| formula | space group | system | method | result | lab value |
|---|---|---|---|---|---|
| YSc₃O₆ | No. 146 | - | AFQMC on cohesion (against r2SCAN) | AFQMC correction to the cohesive energy -0.02 eV per atom | - |
| YScTe₃ | No. 10 | - | r2SCAN+rVV10 | enthalpy of formation -1.6 eV per atom | - |
| Ti₂Co₃RhSn₂ | No. 224 | - | r²SCAN | enthalpy of formation -0.5 eV per atom | - |
| Mo9Si | P2/m | no spin | r²SCAN | theoretical density 9.69 g/cm³; E_coh per atom 5.60 eV per atom; total DOS at the Fermi energy 0.454 per eV per atom | - |
| W₃O₅ | No. 2 | - | r²SCAN | calculated minimum direct band gap 0.43 eV | - |
| NiZn₂As₂Br₂ | No. 164 | - | r2SCAN+rVV10 | enthalpy of formation -0.4 eV per atom | - |
| LaZnO2 | P-1 | - | r²SCAN | calculated minimum direct band gap 1.21 eV | - |
| SiB₁₂C₂ | No. 8 | - | r²SCAN | magnetization M 0.0 μ_B/atom | - |
| YNiNbO₅ | No. 55 | - | r2SCAN+U | V/N 12 Å³/atom | - |
| NiRuCl₆ | No. 146 | - | r2SCAN+U+rVV10 | V/N 22 Å³/atom | - |
| CuGaMoO5 | Pc | - | r²SCAN | theoretical density 4.74 g/cm³; E_coh per atom 5.03 eV per atom | - |
| LiCa6Ni5N6 | Pmmm | - | r²SCAN | theoretical density 3.89 g/cm³; decomposition energy (negative if stable) 0 meV/atom; E_coh per atom 4.44 eV per atom; total DOS at the Fermi energy 0.13 per eV per atom | - |
| YCuO₂ | No. 123 | - | r²SCAN | modulus of rigidity 59 GPa; E-modulus 158 GPa | - |
| hexagonal Bi2Ge2Te5 | P-3m1 | - | r2SCAN+D4 | theoretical density 7.08 g/cm³; decomposition energy (negative if stable) 43 meV/atom | density 7.244 g/cm³ (trigonal, calculated from lattice parameters) |
| Sr₉Mo₇O₂₄ | No. 148 | - | r²SCAN | V/N 13 Å³/atom | - |
| FeScGaAlN₄ | No. 156 | - | r²SCAN | theoretical density 4.71 g/cm³; decomposition energy (negative if stable) 90 meV/atom; E_coh per atom 5.35 eV per atom; total DOS at the Fermi energy 0.20 per eV per atom | - |
| ScHf₃N₅ | No. 166 | - | r²SCAN | enthalpy of formation -1.9 eV per atom | - |
| SbO(AsO₄) | No. 15 | - | HSE06 | calculated band gap 4.0 eV | - |
| (100) ScAsO₄ surface | No. 109 | - | r²SCAN | surface energy 0.7 J/m2 | - |
| LuCoB₂O₆ | No. 2 | - | r2SCAN+U | enthalpy of formation -2.6 eV per atom | - |
| NaLi3Mo2Tc2O12 | Pn-3 | - | r²SCAN | V/N 10 Å³/atom | - |
| Ni₂CoMoO₆ | No. 12 | - | r2SCAN+U | V/N 11 Å³/atom | - |
| Ga₃Al₅O₁₂ | No. 2 | - | r2SCANh | enthalpy of formation -2.9 eV per atom | - |
| Mn4AlSnGe | P1 | - | r²SCAN | V/N 16 Å³/atom | - |